First-principles data

PBEsol on r2SCAN geometries predicts that Si dissolved in AlOs [Pm-3m, #221] (rich limits set by the pure elements or spontaneous vacancies, ignoring other compounds) (remark: the same calculation in r2SCAN missed its lab check; this route is in doubt) has an equilibrium E<sub>a</sub> for Os-vacancy-assisted diffusion from the ground-state site, Os-rich of 4.75 eV, an equilibrium E<sub>a</sub> for Al-vacancy-assisted diffusion from the ground-state site, Os-rich of 6.03 eV, an equilibrium E<sub>a</sub> for Os-vacancy-assisted diffusion from the ground-state site, Al-rich of 2.64 eV and an equilibrium E<sub>a</sub> for Al-vacancy-assisted diffusion from the ground-state site, Al-rich of 6.74 eV.